Computed values

amorphous In-Ga-O with In:Ga = 1:2, O atom (bonded to 4 In; 2.63 Å from the defect) at interstitial H (charge -1; as a hydroxyl; nearest metals Ga at 2.5 Å, Ga at 2.6 Å, In at 2.7 Å, In at 3.2 Å and Ga at 3.2 Å)
functional: LAK on r²SCAN geometries
remark: such values missed their lab check; a learned potential made the glass; metals trap two of the electrons, and in HSE06 such forms are almost never as stable as charge +1
¹⁷O quadrupolar coupling constant C_Q: -3.00 MHz

low-density non-crystalline InGaZnO₄ (mass density 5.53 g/cm³), O atom (bonded to 1 In, 1 Ga and 2 Zn; 2.47 Å from the defect) at an O vacancy with one H 2.2 Å away (charge -1; as H on metal; the missing O was bonded to 2 In and 1 Ga; the metals nearest to the vacant site are In at 1.4 Å, In at 1.9 Å, Ga at 2.9 Å, Zn at 3.0 Å and Ga at 3.1 Å)
functional: HSE06 on r²SCAN geometries
remark: such values missed their lab check; a learned potential made the glass; it may ionize in a larger cell; metals trap two of the electrons, and in HSE06 such forms are almost never as stable as charge +1; the sign means little, as η is near 1
¹⁷O quadrupolar coupling constant C_Q: -4.57 MHz

amorphous indium gallium zinc oxide with an atomic ratio of In:Ga:Zn = 1:3:6, O atom (bonded to 1 Ga and 2 Zn; 3.37 Å from the defect) at an O vacancy holding one H (charge +1; as H on metal; the missing O was bonded to 1 Ga and 3 Zn; nearest metals Ga at 1.7 Å, Zn at 2.0 Å, Zn at 2.1 Å, Zn at 2.6 Å and Zn at 3.4 Å)
functional: HSE06 on r²SCAN geometries
remark: such values missed their lab check; a learned potential made the glass; the sign means little, as η is near 1
¹⁷O quadrupolar coupling constant C_Q: -5.34 MHz

amorphous In-Zn-O with In:Zn = 2:1, O atom (bonded to 3 In and 1 Zn at 2.07 to 2.32 Å), quenched, defect-free, sample ID 7
functional: r²SCAN
remark: such values missed their lab check; a learned potential made the glass
¹⁷O quadrupolar coupling constant C_Q: -3.85 MHz
asymmetry parameter η of the electric field gradient tensor: 0.59

amorphous In-Zn-O with In:Zn = 1:2, O atom (bonded to 2 In and 2 Zn at 1.87 to 2.17 Å), quenched, defect-free, sample ID 4
functional: HSE06 on r²SCAN geometries
remark: such values missed their lab check; a learned potential made the glass
¹⁷O quadrupolar coupling constant C_Q: 0.93 MHz

amorphous In-Ga-O with In:Ga = 1:1, O atom (bonded to 1 In and 2 Ga at 1.81 to 2.14 Å), quenched, defect-free, sample ID 5
functional: r²SCAN
remark: such values missed their lab check; a learned potential made the glass
¹⁷O quadrupolar coupling constant C_Q: 4.95 MHz
asymmetry parameter η of the electric field gradient tensor: 0.37

amorphous indium gallium zinc oxide with an atomic ratio of In:Ga:Zn = 1:1:4, O atom (bonded to 1 Ga and 3 Zn; 2.86 Å from the defect) at interstitial H (charge -1; as a hydroxyl; nearest metals Zn at 2.3 Å, Zn at 2.5 Å, Zn at 2.5 Å, Zn at 2.6 Å and Zn at 2.9 Å)
functional: r²SCAN
remark: such values missed their lab check; a learned potential made the glass; metals trap two of the electrons, and in HSE06 such forms are almost never as stable as charge +1; includes a lasting rearrangement of the glass
¹⁷O quadrupolar coupling constant C_Q: -2.82 MHz
asymmetry parameter η of the electric field gradient tensor: 0.51

amorphous In-Ga-O with In:Ga = 2:1, O atom (bonded to 3 In and 1 Ga at 1.92 to 2.30 Å), quenched, defect-free, sample ID 7
functional: r²SCAN
remark: such values missed their lab check; a learned potential made the glass
¹⁷O quadrupolar coupling constant C_Q: 3.23 MHz
asymmetry parameter η of the electric field gradient tensor: 0.86